First-principles data

When the surface reaction Si3H8(ads) → SiH3SiH2SiH2(ads) + H(ads) on Co/Si-terminated CoSi(100) initially covered with PF3 at 4.3 per nm² (1.17 nm² cell) is calculated with harmonic transition-state theory on optB88-vdW//rev-vdW-DF2 (remark: the same calculation in rev-vdW-DF2 missed its lab check on clean surfaces' barriers; an adsorbed state may be short-lived), the log10 of the reverse reaction rate per site in s⁻¹ at unit coverages and 300 °C is 11.4.

We ran harmonic transition-state theory on RPBE//rev-vdW-DF2 on Si(CH3)3(N(C(CH3)(NCH3))(CH3))(ads) → Si(CH3)2(N(C(CH3)(NCH3))(CH3))(ads) + CH3(ads) on Ni(111) and found that its log10 of the reverse reaction rate per site in s⁻¹ at unit coverages and 300 °C is -4.7 and its log10 of the reactive sticking coefficient at 300 °C is -28.2.

We ran harmonic transition-state theory on r²SCAN+rVV10//rev-vdW-DF2 on the Si2H6* → SiH3SiH2* + H* step on CsCl-type RuSi(110) with Ru/Si termination and a tmm precoverage of 2.1 nm⁻² (0.97 nm² cell, tmm: trimethylenemethane) (remark: the same calculation in rev-vdW-DF2 missed its lab check on clean surfaces' barriers; a bond is so stretched that an adsorbate may be little more than its pieces) and found that its log10 of the reverse reaction rate per site in s⁻¹ at unit coverages and 300 °C is 6.7.

We ran harmonic transition-state theory on r²SCAN+rVV10//rev-vdW-DF2 on the reaction AlH(CH3)2* → Al(CH3)2* + H* on Al-terminated θ-CuAl2(001) precovered with 2.2 dmap per nm² (1.83 nm² cell, dmap: 1-dimethylamino-2-propoxide) (remark: the same calculation in rev-vdW-DF2 missed its lab check on clean surfaces' barriers; the surface itself rearranges) and found that its log10 of the reverse reaction rate per site in s⁻¹ at unit coverages and 300 °C is 10.1 and its log10 of the reactive sticking coefficient at 300 °C, neglecting site blocking by the layer is 0.0.

When the elementary step MoI4* → MoI3* + I* on β-Mo2N(001) (Mo/N termination) is calculated with harmonic transition-state theory on optB88-vdW//rev-vdW-DF2 (remark: the same calculation in rev-vdW-DF2 missed its lab check on barriers; the program warned about an electronic state; it probably has a faster way to split; no saddle, as the path falls straight to the products; a reactant or product has no intact minimum; further bonds break past the saddle), the log10 of the reverse reaction rate per site in s⁻¹ at unit coverages and 300 °C is 10.9.

When the reaction W(Cp)* → W(cyclo[CCHCHCHCH])* + H* on W(110) is calculated with harmonic transition-state theory on rev-vdW-DF2 (remark: this method missed its lab check on barriers; an adsorbate's ring lies on the surface, and has nearly left its metal), the log10 of the reverse reaction rate per site in s⁻¹ at unit coverages and 300 °C is 4.0.

We ran harmonic transition-state theory on r²SCAN+rVV10//rev-vdW-DF2 on the reaction SiH2I2* → SiHI2* + H* on Si-terminated MnP-type RhSi(011) (axes b < a < c) precovered with 4.4 CH2CHCH2 per nm² (1.58 nm² cell) (remark: the same calculation in rev-vdW-DF2 missed its lab check on clean surfaces' barriers; the layer rearranges into a higher form than its reference, and a lower one may exist; the barrier may be too low, as DFT didn't follow the whole path) and found that its log10 of the reverse reaction rate per site in s⁻¹ at unit coverages and 300 °C is -4.5.

When the reaction CH3C* → CH2C* + H* on Si/Ti-terminated Ti5Si3(0001) is calculated with harmonic transition-state theory on r²SCAN+rVV10//rev-vdW-DF2 (remark: the same calculation in rev-vdW-DF2 missed its lab check on barriers; run without spin, with rev-vdW-DF2's change with spin added; the program warned about an electronic state; an adsorbed atom has sunk below the surface; the barrier may be too low, as DFT didn't follow the whole path), the log10 of the reverse reaction rate per site in s⁻¹ at unit coverages and 300 °C is -2.8.